According to r2SCAN, a (103)-oriented surface of Ag4Cu3F10 [I4/mmm] (F termination above Ag) has a workfunction of 6.02 eV.
According to r²SCAN+rVV10 with HSE06 band edges, the point defect Vac_{Se} in InSe3 [P1] (site 1a at 0.98 0.73 0.35) (remark: further charges may be stable) has a ZPL of the conduction-band-to-defect transition (initial charge state +1) of 1.14 eV, a structural relaxation energy after a defect of charge +1 captures an electron of 0.64 eV, a photoluminescence peak energy for radiative recombination of a conduction-band electron with the defect in charge state +1 of 0.50 eV and an emission bandwidth at 300 K for electron capture by a center of charge +1 of 0.43 eV.
According to r²SCAN+rVV10 with HSE06 band edges, Si vacancy in Ca2SiSe4 [Pnma] (remark: further charges may be stable) has a charge-state transition level (2+/1+) referenced to the VBM of 1.07 eV, a charge-state transition level (2+/1+) under the CBM of 2.38 eV, a charge-state transition level (1+/0) referenced to the VBM of 1.18 eV, a donor ionization energy (1+/0) of 2.27 eV, a charge-state transition level (0/2−) referenced to the VBM of 2.04 eV and a charge-state transition level (0/2−) under the CBM of 1.42 eV.
According to HSE06, a (0001)-oriented surface of MgIn2N2 [R-3m] (In termination above N, from the bulk band edges) has a valence band maximum below the vacuum level of 5.47 eV.